Formula, Symmetry, System, Theory, Remark, Result
amorphous InGaZnO4 of low density (5.24 g/cm³), -, "O atom (bonded to 2 In and 2 Ga; 3.58 Å from the defect) at interstitial H (charge -1; as a hydroxyl; nearest metals Ga at 2.4 Å, Zn at 2.8 Å, In at 2.9 Å, Ga at 3.0 Å and Ga at 3.2 Å)", LAK on r2SCAN geometries, "such values missed their lab check; a learned potential made the glass; it may ionize in a larger cell; metals trap two of the electrons, and in HSE06 such forms are almost never as stable as charge +1; includes a lasting rearrangement of the glass", oxygen-17 quadrupolar coupling C_Q -1.88 MHz
gas-phase ion-pair process e⁻ + Sc(SH)₂ → Sc(SH)⁺ + SH⁻ + e⁻, -, -, B2GP-PLYP-D3(BJ)//ωB97X-D3(BJ), not checked against measurements, minimum energy thermochemically required for the reaction at 0 K 8.02 eV
wurtzite-type GaN with scandium substituted on 41.7% of the cation sites, -, "(0001) film, ε_xx = ε_yy = 0%, single SQS cell (Ga₂₈Sc₂₀N₄₈)", r2SCAN+rVV10, -, ECN of Ga 4.0; average bond length of Ga 1.965 Å; ECN of Sc 4.0; average bond length of Sc 2.078 Å; ECN of N 3.9; average bond length of N 2.004 Å
"SiCl₄-adsorbed hydroxylated m-ZrO₂ (001) surface, 7.5 bridging OH groups/nm²", -, "not dissociated, surface concentration 0.93E14 cm-2", r2SCAN+rVV10, -, "E_def(surface) 1.52 eV; deformation energy of the adsorbate 3.10 eV; adsorbate-slab interaction energy, excluding deformation energies -6.27 eV; non-local van der Waals contribution to the adsorption energy -0.56 eV; ΔZPE of adsorption 0.03 eV; highest normal-mode wavenumber of the adsorbate in the harmonic approximation 888 cm⁻¹"
CaF2-type CoSi₂, -, "orientation-averaged, single crystal, diffuse surface scattering (p = 0)", PBEsol + a Boltzmann size-effect model, not checked against measurements; its bulk resistivity comes from a calculation that missed its lab check, "ρ_film (5 nm, 295 K) 17.7 μΩ·cm; ρ_film (10 nm, 295 K) 13.4 μΩ·cm; ρ_film (20 nm, 295 K) 11.1 μΩ·cm; ρ_film (50 nm, 295 K) 9.71 μΩ·cm"
short-circuited Ru(0001)/HfO₂(001)/Ru(0001) capacitor with a polar Pca2_1 film, -, "8 cation planes thick, hcp Ru strained to fit the film, abrupt single-domain model, polarization counted from cubic fluorite, planes counted from the interface that the polarization points away from", r2SCAN+rVV10, not checked against measurements; the electrode is strained by up to 6.4%, layer-resolved density of states at E_F for cation layer 7 0.0065 per eV per cation; layer-resolved density of states at E_F for cation layer 8 0.15 per eV per cation
N₂ on Si(100)-(2×1) with each dimer atom capped by a single H, -, "not dissociated, surface concentration 0.85E14 cm-2", r2SCAN+rVV10, -, sum of the net atomic Bader charges over the adsorbate -0.02 e; change in vacuum level on adsorption 0.02 eV
CH₂CH(a) → C₂H₂(a) + H(a) on NiAl(110)-Al/Ni, -, -, harmonic transition-state theory on RPBE//rev-vdW-DF2, -, log10 of the forward rate constant in s⁻¹ at 200 °C 7.1; log10 of the forward rate constant in s⁻¹ at 300 °C 8.1; log10 of the forward rate constant in s⁻¹ at 400 °C 8.8; base-10 logarithm of the per-site reverse rate constant in s⁻¹ at 300 °C and unit coverages 4.9
gaseous GeMe3(CF3), -, name: trimethyl(trifluoromethyl)germane, ωB97X-D3(BJ), -, zero-point vibrational energy 3.392 eV
Os₂Al₃, I4/mmm, Os interstitial, RPBE, the same calculation in r2SCAN missed its lab check on diffusion in compounds; its lowest form is Os on Al's site plus Al interstitial; a lower path may exist; uses lower magnetic states in which it wasn't relaxed, "migration barrier along the c axis relative to the lowest metastable state on the path 0.63 eV; saddle-point energy relative to the unreconstructed defect, along c 0.70 eV"
tetragonal (P42/nmc) ZrO2 with Nd on 18.8% of the cation sites and compensating vacancies on 4.69% of the O sites, -, "stress-free, one quasi-random Zr26Nd6O61 cell", DFT (PBEsol), "the same calculation in r2SCAN+rVV10 missed its lab check; the tetragonal cell is distorted, and is tetragonal only on average; nearer to cubic than to tetragonal", energy relative to the monoclinic phase -78.4 meV per formula unit
gas-phase conversion of MoO₂Br₂ to MoO₂BrI via protonolysis by HI with release of HBr, -, -, CCSD(T)//ωB97X-D3(BJ), "the same calculation in ωB97M-V missed its lab check on activation energies; its basis overbinds saddles with such heavy atoms, so the barrier is probably too low", H(TS) − H(separated reactants) at 298 K on the singlet (S = 0) surface 48.6 kJ/mol
[Au(NH₃)(H₂O)₃]³⁺ + NH₃ ⇌ [Au(NH₃)₂(H₂O)₂]³⁺ + H₂O in water, -, -, PBE0-D3(BJ)/SMD//B3LYP-D4 with no outer waters, the same calculation in ωB97M-V/SMD missed its lab check; the method's mean absolute error on like measurements is 8.8 log units, base-10 logarithm of the binding constant K at 25 °C 21.3
"Si0.5Ge0.5(100)-(2×1), with one H on each dimer atom, after replacing 0.8 H per nm² by F", -, 1.23 nm² cell, HSE06//r2SCAN+rVV10, one random arrangement of the alloy; r2SCAN+rVV10 missed its lab check on level shifts, "vacuum potential energy step change from the unmodified surface, relative to the deep-slab potential 0.19 eV"
amorphous form of Ga₂O₃, -, "O atom (bonded to 3 Ga; 3.48 Å from the defect) at interstitial H (charge +1; as a hydroxyl; nearest metals Ga at 2.5 Å, Ga at 2.6 Å, Ga at 2.9 Å, Ga at 3.0 Å and Ga at 3.3 Å)", HSE06 on r2SCAN geometries, such values missed their lab check; a learned potential made the glass, oxygen-17 quadrupolar coupling C_Q 6.64 MHz
gaseous B(OMe)3, -, -, PBE0-D3(BJ), -, molecular dipole moment 0.00 D; orbital energy of the HOMO -8.16 eV; theoretical E_LUMO − E_HOMO 8.04 eV; ZPE 350.1 kJ/mol; standard molar entropy S°_m(298 K) 385 J/(mol K); harmonic wavenumber of the strongest infrared band 1401 cm⁻¹